{"compound": "unsupported 10-cation-layer HfO2 (110) slab cleaved from the monoclinic P21/c phase", "system": "unpassivated", "method": "r²SCAN+rVV10", "remark": "not checked against measurements", "average bond distance in metal layer 1 counting inward from the surface (mean of top and bottom) [Å]": 2.063, "average bond distance in metal layer 2 counting inward from the surface (mean of top and bottom) [Å]": 2.122, "average bond distance in metal layer 3 counting inward from the surface (mean of top and bottom) [Å]": 2.117, "average bond distance in metal layer 4 counting inward from the surface (mean of top and bottom) [Å]": 2.124, "average bond distance in metal layer 5 counting inward from the surface (mean of top and bottom) [Å]": 2.124}
{"compound": "a free-standing (111) film of 5 cation layers cut from polar orthorhombic (Pca21) Hf0.5Zr0.5O2", "system": "polar axis c, Hf and Zr in alternate planes, with 1 × (F⁻ added on the positive face and O replaced by F on the negative face) per 45 Å² cell", "method": "r²SCAN+rVV10", "remark": "not checked against measurements", "average bond distance in metal layer 1 counting from the positively polarised surface [Å]": 2.123, "average bond distance in metal layer 2 counting from the positively polarised surface [Å]": 2.139, "average bond distance in metal layer 3 counting from the positively polarised surface [Å]": 2.140, "average bond distance in metal layer 4 counting from the positively polarised surface [Å]": 2.139, "average bond distance in metal layer 5 counting from the positively polarised surface [Å]": 2.115}
{"compound": "free-standing α-Al2O3(11-20) thin film (corundum, R-3c, 6 cation layers)", "system": "Miller indices refer to a 4.8 × 4.8 × 13.0 Å cell, 2 O per 36 Å² cell on each surface replaced by 2 F each", "method": "r²SCAN+rVV10", "remark": "not checked against measurements", "average bond distance in metal layer 1 counting inward from the surface (mean of top and bottom) [Å]": 1.841, "average bond distance in metal layer 2 counting inward from the surface (mean of top and bottom) [Å]": 1.896, "average bond distance in metal layer 3 counting inward from the surface (mean of top and bottom) [Å]": 1.899}
{"compound": "isolated slab with 5 metal-atom layers built from bulk non-polar Pbcn ZrO2 in the (100) orientation", "system": "pristine surface, indexed using lattice parameters 5.0, 5.6 and 5.2 Å", "method": "r²SCAN+rVV10", "remark": "not checked against measurements; the Pbcn crystal isn't quite a minimum; it may have no barrier to the lower form; only metastable", "average bond distance in metal layer 1 counting inward from the surface (mean of top and bottom) [Å]": 2.061, "average bond distance in metal layer 2 counting inward from the surface (mean of top and bottom) [Å]": 2.141, "average bond distance in metal layer 3 counting inward from the surface (mean of top and bottom) [Å]": 2.104}
{"compound": "freestanding (110)-oriented rutile TiO2 (P42/mnm) film 4 cation layers thick", "system": "under -2% biaxial strain, clean surfaces", "method": "r²SCAN+rVV10", "remark": "not checked against measurements", "average bond distance in metal layer 1 counting inward from the surface (mean of top and bottom) [Å]": 1.899, "average bond distance in metal layer 2 counting inward from the surface (mean of top and bottom) [Å]": 1.916}